Si0.5Ge0.5(100)-(2×1):H surface (initially one H per dimer atom) with HF added at a coverage of 1.6 nm⁻², recoil ejection of GeH2 from the surface, kick along the outward normal to the group GeH2 as a whole, which has 1 Ge-Ge and 1 Ge-Si bonds to the surface and whose Ge lies 1.34 Å below the highest atom, 1.22 nm² cell at 0 K, one trajectory after a recoil of 5.498 eV / r²SCAN molecular dynamics / kinetic energy of the GeH2 centre-of-mass motion normal to the surface after 14.8 fs: 4.64 eV / kinetic energy of the GeH2 centre-of-mass motion normal to the surface after 29.8 fs: 3.19 eV / kinetic energy of the GeH2 centre-of-mass motion normal to the surface after 49.3 fs: 1.69 eV / kinetic energy of the GeH2 centre-of-mass motion normal to the surface after 80.8 fs: 0.61 eV / kinetic energy of the GeH2 centre-of-mass motion normal to the surface after 131.8 fs: 0.26 eV